First-principles data

## HgMg3Se3Te (space group P3m1), -2.4% biaxial strain in the (11-20) plane
r²SCAN results
volume per atom: 28.0 Å³/atom

## CuLuOTe (space group P4/nmm)
SevenNet-0 (machine-learned potential) results
remark: without LO-TO splitting
highest phonon wavenumber at q = 0 (without LO–TO splitting): 450 cm-1

## Ta2BaO6 (space group P-31m), (0001) plane strained biaxially by +0.8%
r²SCAN results
volume per atom: 15.8 Å³/atom

## BaAgSn (space group P-6m2)
OFR2 results
remark: doubtful
D(E) averaged from about 0.2 eV below to about 0.2 eV above EF: 0.447 states/eV per atom

## ZnRhIrTa (space group I-4m2), +1.5% [001] uniaxial strain, lateral dimensions fixed
OFR2 results
D(E) averaged from about 0.2 eV below to about 0.2 eV above EF: 0.312 states/eV per atom
average band velocity magnitude at EF: 6.946 10⁵ m/s
energy difference ΔE with respect to the unstrained lattice: 3.493 meV atom⁻¹
uniaxial stress σ (positive in tension): 5.239 GPa

## Al2HfN2 (space group C2/m)
rVV10 results
D(E) averaged from about 0.4 eV below to about 0.4 eV above EF: 0.300 states/eV per atom

## Ba2Cs2AsSb (space group P4mm)
PBEsol results
lowest zone-center optical phonon frequency (negative if imaginary): 18.87 cm-1

## W2Cu (space group P-3m1)
PBEsol results
volume per atom: 14.5 Å³/atom